DFT results

[r2SCAN] indium niobate (space group Cc, monoclinic): total energy with respect to the P2/c-ordered phase = 61.95 meV atom⁻¹
[r2SCAN] gallium tantalate (space group P1, triclinic): total energy with respect to the P2/c-ordered phase = 42.67 meV atom⁻¹
[r2SCAN+D3(BJ)] Sn3In3Pd4 (space group Pm, monoclinic) (remark: doubtful: it includes the strain energy of another functional's geometry): total energy with respect to the P2/c-ordered phase = -4.572 meV atom⁻¹